Task: estimate the rVV10+SOC result for tetragonal AmNTe (P4/nmm).
Answer: density of states within about 0.2 eV of the Fermi energy 1.021 states/eV per atom, highest spin moment of any atom 5.070 Bohr magnetons and magnitude of the largest atomic orbital magnetic moment 0.975 Bohr magnetons

Task: estimate the r²SCAN result for monoclinic Mo₇W₅ (P2/m) ((001) plane strained biaxially by +1%) (remark: doubtful).
Answer: refractive index at 589 nm 3.840

Task: estimate the WC result for GeIn4STe6 (P-3m1) (-3% biaxial strain in the (0001) plane, other dimensions held).
Answer: density of states within about 0.4 eV of the Fermi energy 0.343 states/eV per atom

Task: estimate the rVV10 result for HfMoSe3Te (P3m1) (remark: without LO-TO splitting).
Answer: highest phonon wavenumber at q = 0 (without LO–TO splitting) 245 cm⁻¹

Q: What does rev-vdW-DF2 give for monoclinic Pt₃Se₄Te₂ (Cm) (at a pressure of 1.5 GPa)?
A: The density of states within about 0.2 eV of the Fermi energy is 0.346 states/eV per atom.

Q: What does PBEsol give for orthorhombic Bi₂In₃AgAu₃ (C222₁)?
A: The density of states within about 0.4 eV of the Fermi energy is 0.362 states/eV per atom.

Task: estimate the PBEsol result for rhombohedral Ni₂Co₄Ir (R3m) ((0001) plane strained biaxially by -3%, remaining dimensions unchanged).
Answer: density of states within about 0.2 eV of the Fermi energy 1.173 states/eV per atom, spin polarisation of the electronic states near the Fermi level -38.15 %, highest spin moment of any atom 1.617 Bohr magnetons, strain energy per atom 44.70 meV per atom and ⟨σ_∥⟩ (tension positive) -22.98 GPa

Task: estimate the PET-OMat-S (machine-learned potential) result for trigonal Sn₄Ir₆Pd (P3m1).
Answer: C11 274.9 GPa, C12 199.7 GPa, C13 106.6 GPa, C33 294.0 GPa and C44 -15.78 GPa

Q: What does rev-vdW-DF2 give for triclinic H₃S₂ (P1)?
A: The B_0 is 8 GPa.

Q: What does r²SCAN give for Hf5C4O (R-3m)?
A: The mean atomic volume is 12.4 Å³/atom.

Task: estimate the rev-vdW-DF2 result for monoclinic SbAs₅S₃Se₆ (Cm).
Answer: mean atomic volume 23.0 Å³/atom

Task: estimate the LDA result for Fe2Ga2S5 (P-3m1) (remark: not the ground state).
Answer: theoretical band gap 0.20 eV

Q: What does PBEsol give for wurtzite mercury(II) telluride (P6₃mc) (in the unit cell of CdTe)?
A: The frequency of the lowest Γ-point optical mode (negative values denote imaginary frequencies) is 15.85 cm⁻¹.

Task: estimate the BEEF-vdW result for tetragonal FeLaMg₂Ba (P4/mmm).
Answer: density of states within about 0.2 eV of the Fermi energy 0.981 states/eV per atom

Task: estimate the PET-MAD-S 1.6 (machine-learned potential) result for orthorhombic Ga₄Ag₃PdSrBa (I2₁2₁2₁) (uniaxial strain ε = +1.5% along [001]).
Answer: strain energy per atom 0.687 meV per atom and uniaxial tensile stress (negative in compression) 0.620 GPa

Task: estimate the PET-OMAD-S (machine-learned potential) result for monoclinic Sc₄AsTeSeS (P2/m).
Answer: formation energy -1.62 eV/atom

Q: What does PBEsol give for CsPbBr3 (Cmcm) (-1% uniaxial strain along [100])?
A: The strain energy per atom is 0.247 meV per atom and the uniaxial tensile stress (negative in compression) is -0.207 GPa.

Q: What does DD-r2SCANH give for rhombohedral CrCsTe₂ (R3m) ((0001) plane strained biaxially by +1%, remaining dimensions unchanged)?
A: The magnetic moment is 0.75 μB/atom.

Q: What does rev-vdW-DF2 give for hexagonal Nb₂WS₆ (P6̄m2) (at a pressure of 1.5 GPa)?
A: The density of states within about 0.2 eV of the Fermi energy is 0.574 states/eV per atom.

Q: What does HSE06 give for rhombohedral NiNb₇ (R3̄m) (in the unit cell of Nb₇Pt)?
A: The theoretical band gap is 0.00 eV.

Q: What does r²SCAN give for Mn5Fe2Ni7 (P4/mmm)?
A: The magnetic moment is 2.26 μB/atom.

Q: What does rMS-RPBEl give for Ca3Sc2HfO9 (P-3m1)?
A: The density of states within about 0.4 eV of the Fermi energy is 0.705 states/eV per atom.

Task: estimate the r²SCAN result for trigonal NiPdCoFe₃ (P3m1).
Answer: magnetic moment 1.91 μB/atom

Q: What does HSE12s give for cubic Zn₅Ag (F4̄3m) (remark: without LO-TO splitting)?
A: The highest phonon wavenumber at q = 0 (without LO–TO splitting) is 303 cm⁻¹.

Q: What does r2SCAN-L give for fcc elemental rhodium (under uniaxial strain of +2% in the [110] direction, other dimensions fixed)?
A: The theoretical band gap is 0.00 eV.
Experiment gives unstrained Rh (Fm-3m) a band gap of 0 eV (a metal, no gap).

Q: What does BEEF-vdW give for rhombohedral Co₇Mo₂Nb₄ (R3m)?
A: The magnetic moment is 0.12 μB/atom.

Task: estimate the HSE06 result for orthorhombic Ag₄TiMg (Cmmm) (uniaxial strain ε = +0.75% along [100]).
Answer: density of states within about 0.2 eV of the Fermi energy 0.336 states/eV per atom, strain energy per atom 0.513 meV per atom and uniaxial tensile stress (negative in compression) 1.224 GPa

Task: estimate the LAK result for cubic Cu₄TaMg (F4̄3m) (remark: doubtful: it includes the strain energy of another functional's geometry).
Answer: formation energy 0.14 eV/atom

Task: estimate the HISS+SOC result for trigonal Sn₃Ge₂Si₇ (P3m1) ((112̄0) plane strained biaxially by +1%).
Answer: theoretical E_g^dir 0.825 eV

Task: estimate the DD-RSH-CAM+SOC result for SbPbF7 (P-1) (at 2 GPa).
Answer: theoretical E_g^dir 7.722 eV

Q: What does PBEsol give for MgCrBr6 (R-3)?
A: The density of states within about 0.2 eV of the Fermi energy is 0.505 states/eV per atom, the spin polarisation of the electronic states near the Fermi level is 90.15 % and the highest spin moment of any atom is 2.473 Bohr magnetons.

Q: What does r²SCAN give for monoclinic Sn₂Pb₃Se₂Te₃ (C2/m)?
A: The mean atomic volume is 31.6 Å³/atom.